Formula & Case & Functional & Remark & Result \\
\hline
amorphous In-Ga-Zn oxide (In:Ga:Zn = 1:1:2) & O atom (bonded to 2 Ga and 1 Zn; 2.83 Å from the defect) at interstitial H (charge +1; as a hydroxyl; nearest metals Zn at 2.4 Å, Zn at 2.6 Å, Ga at 2.6 Å, In at 2.8 Å and Ga at 2.8 Å) & LAK on r2SCAN geometries & such values missed their lab check; a learned potential made the glass & ¹⁷O quadrupole coupling C_Q (eQV_zz/h) 5.11 MHz \\
amorphous InZnO_x (In/Zn = 1/3) & O atom (bonded to 1 In and 3 Zn; 3.06 Å from the defect) at an O vacancy with one H 4.1 Å away (charge -1; as H on metal; the missing O was bonded to 1 In and 3 Zn; the metals nearest to the vacant site are In at 1.4 Å, Zn at 1.8 Å, Zn at 2.1 Å, Zn at 2.7 Å and Zn at 3.3 Å) & r2SCAN & such values missed their lab check; a learned potential made the glass; it may ionize in a larger cell; metals trap two of the electrons, and in HSE06 such forms are almost never as stable as charge +1 & ¹⁷O quadrupole coupling C_Q (eQV_zz/h) -1.41 MHz; η$_Q$ 0.47 \\
amorphous GaZnO_x (Ga/Zn = 2/1) & O atom (bonded to 1 Ga and 2 Zn; 3.33 Å from the defect) at an O vacancy (charge 0; the missing O was bonded to 2 Ga and 1 Zn; nearest metals Ga at 1.4 Å, Ga at 1.7 Å, Zn at 2.1 Å, Ga at 3.5 Å and Ga at 3.8 Å) & HSE06 on r2SCAN geometries & such values missed their lab check; a learned potential made the glass & ¹⁷O quadrupole coupling C_Q (eQV_zz/h) 5.69 MHz \\
amorphous InGaO_x (In/Ga = 2/1) & O atom (bonded to 2 In and 1 Ga; 3.93 Å from the defect) at interstitial H (charge +1; as a hydroxyl; nearest metals In at 2.5 Å, In at 2.6 Å, In at 2.8 Å, Ga at 2.9 Å and In at 3.0 Å) & HSE06 on r2SCAN geometries & such values missed their lab check; a learned potential made the glass; includes a lasting rearrangement of the glass & ¹⁷O quadrupole coupling C_Q (eQV_zz/h) 4.66 MHz \\
amorphous In-Ga-Zn-O (In:Ga:Zn = 4:1:1) & O atom (bonded to 3 In and 1 Zn; 2.88 Å from the defect) at an O vacancy holding one H (charge -1; as H on metal; the missing O was bonded to 3 In; nearest metals In at 2.0 Å, In at 2.1 Å, In at 2.3 Å, In at 3.1 Å and In at 3.3 Å) & r2SCAN & such values missed their lab check; a learned potential made the glass; metals trap two of the electrons, and in HSE06 such forms are almost never as stable as charge +1; includes a lasting rearrangement of the glass & ¹⁷O quadrupole coupling C_Q (eQV_zz/h) -2.21 MHz; η$_Q$ 0.72 \\
amorphous In-Ga-Zn-O (In:Ga:Zn = 3:2:1) & O atom (bonded to 1 In and 2 Zn; 3.36 Å from the defect) at interstitial H (charge +1; as a hydroxyl; nearest metals Zn at 2.4 Å, In at 2.6 Å, Zn at 2.8 Å, Ga at 3.2 Å and Ga at 3.4 Å) & r2SCAN & such values missed their lab check; a learned potential made the glass & ¹⁷O quadrupole coupling C_Q (eQV_zz/h) 3.35 MHz; η$_Q$ 0.77 \\
amorphous In-Ga-Zn-O (In:Ga:Zn = 1:3:2) & O atom (bonded to 2 In, 1 Ga and 1 Zn at 1.88 to 2.22 Å), undefected host, quenched structure no. 8 & r2SCAN with semicore states & such values missed their lab check; a learned potential made the glass; the sign means little, as η is near 1 & ¹⁷O quadrupole coupling C_Q (eQV_zz/h) 2.95 MHz \\
amorphous InGaO_x (In/Ga = 3/1) & O atom (bonded to 3 In; to 3 In and 1 Ga without the defect; 2.92 Å from the defect) at interstitial H (charge -1; as H on metal; nearest metals In at 1.8 Å, Ga at 2.1 Å, In at 2.7 Å, In at 2.9 Å and In at 3.3 Å) & HSE06 on r2SCAN geometries & such values missed their lab check; a learned potential made the glass; usually not the lowest form at this charge & ¹⁷O quadrupole coupling C_Q (eQV_zz/h) -3.43 MHz \\